Computed values

PBE gives the point defect Ag_Cd in zincblende cadmium(II) selenide (site fraction 1/16) a substitutional energy of 1.68 eV.

PBEsol predicts that the point defect Ru_Mn in orthorhombic MnAl6 (site fraction 1/4) has a substitutional energy of -1.07 eV.

SevenNet-0 (machine-learned potential) predicts that the point defect Cl_O in rutile rhodium(IV) oxide (site fraction 1/16) has a substitutional energy of 1.62 eV.

PBEsol predicts that Se substituting for P (next to 1 Si and 3 Zn) in ZnSiP2 in R3m (1 in 14) has a substitutional energy of -0.33 eV.